Computed values

YCu$_{2}$Al$_{3}$ [P6/mmm, #191] | PBEsol | E$_{f}$ -0.45 eV/atom
LaY$_{3}$Ag$_{2}$ [P4/mmm, #123], +1.2% [110] uniaxial strain | BEEF-vdW | D(E) averaged from about 0.2 eV below to about 0.2 eV above E$_{F}$ 1.277 states/eV per atom | E$_{strain}$ 0.733 meV/atom | axial stress under uniaxial loading (tensile positive) 0.694 GPa
La$_{2}$Ir$_{3}$PdSi$_{4}$ [P-4m2, #115] | vdW-DF3-opt2 | D(E) averaged from about 0.2 eV below to about 0.2 eV above E$_{F}$ 0.618 states/eV per atom
LaCdPO [R-3m, #166] | PBEsol | volume per atom 19.7 Å³ per atom
C10H16N2S2 [P-1], at 1 GPa | r²SCAN+D3(BJ) | calculated minimum vertical band gap 2.838 eV
Y2IrPd3 [R-3m] | PET-OMat-S (machine-learned potential) | bulk modulus B$_{0}$ 132 GPa
VNO$_{5}$ [P4/nmm, #129] | SevenNet-0+D3(BJ) (machine-learned potential) | volume per atom 10.8 Å³ per atom
YPd5Al2 [I4/mmm], at 20 GPa | HSE06 | D(E) averaged from about 0.2 eV below to about 0.2 eV above E$_{F}$ 0.177 states/eV per atom
PdFe$_{2}$CoNi [P4mm, #99] | PET-OMat-S (machine-learned potential) | E$_{f}$ -0.03 eV/atom
Hf$_{2}$Ti$_{2}$IrCu [P4/mmm, #123] | HSE06 | D(E) averaged from about 0.2 eV below to about 0.2 eV above E$_{F}$ 0.353 states/eV per atom
TiFeNi$_{2}$ [I4/mmm, #139] | WC | E$_{f}$ -0.32 eV/atom
Hf3TiO8 [R-3m], at 12 GPa | PBEsol | hole effective mass m$_{h}$* harmonically averaged over directions 0.731 m_e
CdSn$_{2}$S$_{3}$ [I4/mmm, #139] | HSE06 | calculated band-gap energy 0.00 eV
Zn$_{3}$SiSe$_{2}$F$_{6}$ [P-3m1, #164], cell parameters taken from Zn$_{3}$SiS$_{2}$F$_{6}$ | CAM-B3LYP | calculated band-gap energy 6.98 eV
GeSnSTe [R3m, #160] | PBEsol | volume per atom 25.0 Å³ per atom
TiSn$_{3}$S$_{8}$ [R-3m, #166], ε$_{biax}$ = +1% in the (11-20) plane | PBEsol | calculated minimum vertical band gap 0.515 eV
Li$_{3}$ReH$_{6}$ [Fm-3m, #225] | PET-OMat-S (machine-learned potential) | volume per atom 9.1 Å³ per atom
MnPdNi$_{6}$ [P-6m2, #187] | PBEsol | calculated band-gap energy 0.00 eV
HfZrSn$_{2}$S$_{8}$ [C2/m, #12], ε$_{biax}$ = -1.2% in the (001) plane | HSE06@PBE | calculated minimum vertical band gap 1.190 eV
HfRu6Sn [P4/mmm] | HSE06 | D(E) averaged from about 0.2 eV below to about 0.2 eV above E$_{F}$ 0.778 states/eV per atom
Ti$_{2}$ZrCo$_{3}$ [P4/mmm, #123] | HSEsol | calculated band-gap energy 0.00 eV
C$_{5}$H$_{6}$N$_{2}$O$_{5}$ [P-1, #2], at p = 4 GPa | rVV10 | calculated minimum vertical band gap 2.405 eV
TaPtS$_{3}$Se [P3m1, #156] | r²SCAN+rVV10+SOC | D(E) averaged from about 0.2 eV below to about 0.2 eV above E$_{F}$ 0.343 states/eV per atom
YLuCl$_{2}$Br$_{4}$ [C2, #5], ε$_{biax}$ = +1.5% in the (001) plane | HSE06+D3 | calculated minimum vertical band gap 5.518 eV | E$_{strain}$ 1.991 meV/atom | mean in-plane stress σ$_{∥}$ (positive = tensile) 0.570 GPa
WTi$_{2}$IrO$_{8}$ [Cmm2, #35], at p = 5 GPa | PBEsol | D(E) averaged from about 0.4 eV below to about 0.4 eV above E$_{F}$ 0.192 states/eV per atom
BeAl$_{2}$SiN$_{4}$ [I-42m, #121] | PBEsol (remark: without LO-TO splitting) | highest-frequency Γ mode without LO–TO splitting 802 cm⁻¹
WO$_{3}$ (tungsten trioxide) [P6$_{3}$22, #182] | HSE06+BSE | median optical transition energy 4.229 eV
HfZrTi$_{2}$Si$_{8}$ [Pm, #6], (100) plane strained biaxially by +1.6%, remaining dimensions unchanged | r2SCAN | D(E) averaged from about 0.4 eV below to about 0.4 eV above E$_{F}$ 0.274 states/eV per atom | E$_{strain}$ 7.320 meV/atom | mean in-plane stress σ$_{∥}$ (positive = tensile) 4.775 GPa
10H-zinc sulfide [P6$_{3}$mc, #186] | HSE06 | calculated band-gap energy 3.42 eV [experiment: ZnS (phase not stated): band gap 3.6 eV (bulk)]
AlSCl [R3m, #160], +0.8% [11-20] uniaxial strain | r²SCAN+D3(BJ) | threshold energy for strong absorption (10 per micrometer) 5.572 eV | reflectance R at λ = 589 nm 11.52 % | real part of the complex refractive index at 589 nm 2.027 | k (589 nm) 0.000 | real part of the complex refractive index at 193 nm 3.197 | k (193 nm) 1.133
CaYLi2Sn2 [P-3m1] | HSE06 (remark: without LO-TO splitting) | highest-frequency Γ mode without LO–TO splitting 393 cm⁻¹
CoNi$_{3}$Si$_{4}$ [Pmc2$_{1}$, #26], ε$_{biax}$ = -1.5% in the (001) plane | GFN1-xTB (tight binding) (remark: doubtful: it relaxed to a cell whose proportions differ from the given one's by over 8%) | volume per atom 13.1 Å³ per atom